First-principles data

Formula; Space group; System; Functional; Remark; ⁹¹Zr isotropic hyperfine coupling constant [MHz]
monoclinic ZrO2; P21/c; Au on Zr's site, charge 0, spin 1/2, about C1 symmetry, nucleus: Zr with 7 O at 2.08 to 2.18 Å, 2.08 Å from the atom with the most spin; DD-PBE0 on HSE06 geometries; "this charge is never the stable one; the isotropic part is numerically unsure by about 3 MHz; the isotropic part lacks core polarization"; 12.8